Crystal  Space group  System  Functional  Remark  Result
cubic CdPd₇  Fm-3m, No. 225  -1.2% uniaxial strain along [110]  DFT (r2SCAN)  -  density of states within about 0.2 eV of the Fermi energy 1.350 states/eV per atom; ΔE vs. the undeformed cell 0.983 meV/atom; longitudinal stress in uniaxial tension (+) or compression (−) -1.803 GPa
tetragonal Ni₅Pt  P4/mmm, No. 123  -  DFT (r2SCAN)  without LO-TO splitting  maximum zone-center phonon frequency (no LO-TO splitting) 283 cm^-1
monoclinic AlGa₂P₂Sb  Cm, No. 8  +2% biaxial strain in the (100) plane  QSGW  -  calculated Eg^dir 1.827 eV
tetragonal O₄PtSe  I-4, No. 82  -  B1WC  -  calculated Eg^dir 2.894 eV
orthorhombic C₄Hf₂NbTa  Pmm2, No. 25  -  MACE-MPA-0 (machine-learned potential)  without LO-TO splitting  maximum zone-center phonon frequency (no LO-TO splitting) 656 cm^-1
MgCd3Te3Se  R3m  -  DFT (PBEsol)  -  single-crystal elastic constant C13 29.40 GPa; single-crystal elastic constant C33 69.92 GPa; single-crystal elastic constant C44 11.78 GPa; νH 0.352; speed of sound (longitudinal, polycrystalline) 3.371 km/s; vt (polycrystal) 1.610 km/s
Al2TaNbO8  Immm  -  DFT (PBEsol)  doubtful: the cell and its end members may not have kept one structure  formation energy referenced to the Cmmm phases of AlNbO₄ and AlTaO₄ 0.204 meV/atom
InAl5Sb6  R3  -  r2SCAN0  -  calculated band-gap energy 2.25 eV